First-principles data

Crystal	Symmetry	Theory	Remark	Formation energy referenced to the Fm-3m phases of SnSe and SrSe [meV atom⁻¹]
Se4 Sn3 Sr1	Pm-3m	LDA	doubtful	18.82